{"formula": "BaSrCl4", "sg": "P4/mmm", "xc": "LDA", "ΔE_mix vs. Fm-3m SrCl2 and Fm-3m BaCl2 [meV atom⁻¹]": 7.335}